Simulation summary

The Zr<sub>Si</sub>–N<sub>O</sub> complex in alpha-quartz SiO<sub>2</sub> (global-minimum configuration found for each charge state) was studied in HSE06 (remark: depends on the cell's size; energies and stresses disagree on it; not checked against measurements), where its relaxation volume (charge +2, Fermi level at the valence band top) equals -3.8 Å³ and its relaxation volume (charge +2, Fermi level at the conduction band bottom) equals 29.8 Å³.
Within HSE06, C on Si's site next to a vacancy of Si in 3C-SiC in F-43m (in its lowest form at each charge) (remark: the spin is unsure; not checked against measurements) is found to have a relaxation volume (charge -1, Fermi level at the valence band top) of -7.6 Å³, a relaxation volume (charge -1, Fermi level at the conduction band bottom) of -7.2 Å³, a slope of the formation energy with tensile biaxial strain in the (001) plane (charge -1, Fermi level at the valence band top, minimum over orientations) of 92 meV/%, a slope of the formation energy with tensile biaxial strain in the (001) plane (charge -1, Fermi level at the valence band top, maximum over orientations) of 172 meV/%, a slope of the formation energy with tensile strain under uniaxial stress along [110] (charge -1, Fermi level at the valence band top, minimum over orientations) of 21 meV/% and a slope of the formation energy with tensile strain under uniaxial stress along [110] (charge -1, Fermi level at the valence band top, maximum over orientations) of 103 meV/%.
Within DD-r2SCAN, the W<sub>Hf</sub>–Sc<sub>Hf</sub> complex in ordered Hf<sub>0.5</sub>Zr<sub>0.5</sub>O<sub>2</sub> in Pc (ordered alloy, lowest-energy configuration for each charge state) (remark: not checked against measurements) is found to have a relaxation volume (charge -1, Fermi level at the valence band top) of -1.5 Å³ and a relaxation volume (charge -1, Fermi level at the conduction band bottom) of -3.6 Å³.
Within r²SCAN, Al vacancy hopping in AuAl<sub>2</sub> in Fm-3m (host-atom diffusion) is found to have a relaxation volume (in the lowest state) of -2.5 Å³ and a relaxation volume (at the transition state) of 1.2 Å³.
Within r²SCAN, the N<sub>i</sub>–Ga<sub>Al</sub> complex in 2H-AlN (global-minimum configuration found for each charge state) (remark: not checked against measurements) is found to have a relaxation volume (charge +2, Fermi level at the valence band top) of 14.5 Å³, a relaxation volume (charge +2, Fermi level at the conduction band bottom) of 28.0 Å³, a slope of the formation energy with tensile biaxial strain in the (001) plane (charge +2, Fermi level at the valence band top) of -48 meV/%, a slope of the formation energy with tensile strain under uniaxial stress along [100] (charge +2, Fermi level at the valence band top, minimum over orientations) of -27 meV/% and a slope of the formation energy with tensile strain under uniaxial stress along [100] (charge +2, Fermi level at the valence band top, maximum over orientations) of -6 meV/%.
The V<sub>W</sub>–Ni<sub>W</sub> complex in body-centered cubic W (at the lowest point of the migration energy curve) was studied in RPBE (remark: the same calculation in PBEsol missed its lab check), where its relaxation volume equals -9.3 Å³.
Within DD-r2SCAN, interstitial Au in alpha-Al2O3 in R-3c (in its lowest form at each charge) (remark: not checked against measurements) is found to have a relaxation volume (charge +1, Fermi level at the valence band top) of 23.5 Å³, a relaxation volume (charge +1, Fermi level at the conduction band bottom) of 31.5 Å³, a slope of the formation energy with tensile biaxial strain in the (001) plane (charge +1, Fermi level at the valence band top) of -406 meV/%, a slope of the formation energy with tensile strain under uniaxial stress along [100] (charge +1, Fermi level at the valence band top, minimum over orientations) of -173 meV/% and a slope of the formation energy with tensile strain under uniaxial stress along [100] (charge +1, Fermi level at the valence band top, maximum over orientations) of -126 meV/%.
Within PBEsol, S<sub>i</sub> in rutile GeO<sub>2</sub> (at the lowest point of the migration energy curve) (remark: a rival form or path lies close; not checked against measurements) is found to have a relaxation volume (charge +2, Fermi level at the valence band top) of 19.9 Å³ and a relaxation volume (charge +2, Fermi level at the conduction band bottom) of 36.4 Å³.
Within HSE06, the N<sub>O</sub>–Al<sub>Sc</sub> complex in cubic Sc<sub>2</sub>O<sub>3</sub> (global-minimum configuration found for each charge state) (remark: not checked against measurements) is found to have a relaxation volume (charge +2, Fermi level at the valence band top) of -0.3 Å³ and a relaxation volume (charge +2, Fermi level at the conduction band bottom) of 2.3 Å³.
The Na<sub>i</sub>–Pt<sub>Si</sub> complex in diamond cubic Si (global-minimum configuration found for each charge state) was studied in HSE06 (remark: the spin is unsure), where its relaxation volume (charge +1, Fermi level at the valence band top) equals 12.7 Å³, its relaxation volume (charge +1, Fermi level at the conduction band bottom) equals 9.8 Å³, its slope of the formation energy with tensile biaxial strain in the (001) plane (charge +1, Fermi level at the valence band top, minimum over orientations) equals -174 meV/%, its slope of the formation energy with tensile biaxial strain in the (001) plane (charge +1, Fermi level at the valence band top, maximum over orientations) equals 38 meV/%, its slope of the formation energy with tensile strain under uniaxial stress along [110] (charge +1, Fermi level at the valence band top, minimum over orientations) equals -112 meV/% and its slope of the formation energy with tensile strain under uniaxial stress along [110] (charge +1, Fermi level at the valence band top, maximum over orientations) equals 20 meV/%.
Within HSE06, the V<sub>N</sub>–Zn<sub>Ga</sub> complex in wurtzite GaN (global-minimum configuration found for each charge state) (remark: not checked against measurements) is found to have a relaxation volume (charge +2, Fermi level at the valence band top) of 11.1 Å³, a relaxation volume (charge +2, Fermi level at the conduction band bottom) of 23.3 Å³, a slope of the formation energy with tensile biaxial strain in the (001) plane (charge +2, Fermi level at the valence band top) of -264 meV/%, a slope of the formation energy with tensile strain under uniaxial stress along [100] (charge +2, Fermi level at the valence band top, minimum over orientations) of -101 meV/% and a slope of the formation energy with tensile strain under uniaxial stress along [100] (charge +2, Fermi level at the valence band top, maximum over orientations) of -84 meV/%.
Within PBEsol, interstitial Be in MgO in Fm-3m (in the lowest form on its migration path) (remark: not checked against measurements) is found to have a relaxation volume (charge +2, Fermi level at the valence band top) of 12.0 Å³ and a relaxation volume (charge +2, Fermi level at the conduction band bottom) of 31.6 Å³.